DFT results

With PBE+D3(BJ), we obtain for a 2D form of Sn3SSe5 [Cm, no. 8] (2 layers) (remark: doubtful) an E_vac − E_VBM of 5.87 eV. With MACE-MPA-0+D3(BJ) (machine-learned potential), we obtain for the (010) surface plane of ordered Hf0.5Ti0.5O2 [P21/m, no. 11] (5.8 Å film) (remark: doubtful) a surface energy σ of 0.51 J/m². With LDA, we obtain for the (100) surface plane of ordered TiSi0.5Ge1.5 [C2, no. 5] (8.7 Å film) a density of electronic states g(E) within roughly 0.2 eV on either side of the Fermi level of 0.493 states/eV per atom. With PET-MAD-S 1.6 (machine-learned potential), we obtain for 211 MAX phase Zr2AlC an average volume per atom of 17.4 A^3/atom.